Simulation summary

C-type scandium oxide, phosphorus substitutional on oxygen (PO) by r²SCAN => r$_{min}$(P–O), charge state q = +7 1.52 Å, P dopant offset from the lattice site at q = +7 2.19 Å
zircon-type hafnium silicate, phosphorus substitutional on oxygen (PO) by r²SCAN => r$_{min}$(P–O), charge state q = +7 1.50 Å, P dopant offset from the lattice site at q = +7 1.46 Å
tetragonal zirconium silicate (ZrSiO$_{4}$) (I4$_{1}$/amd, tetragonal), phosphorus interstitial ($\mathrm{P_{i}}$) by DD-RSH-CAM (remark: the guest may have taken a host atom's site) => r$_{min}$(P–O), charge state q = +5 1.48 Å